Si dangling bond (backed by two N and one O) with added O near the interface of SiO2 on Si3N4, at a depth of 0.7 Å in amorphous Si3N4 from interface 2
functional: HSE06
remark: one site in one model; shallow levels aren't counted; a lower structure may be missing; the passivant also bonds to other atoms; probably a metastable form
stable charge with the Fermi level at the CBM of amorphous Si3N4: -1 e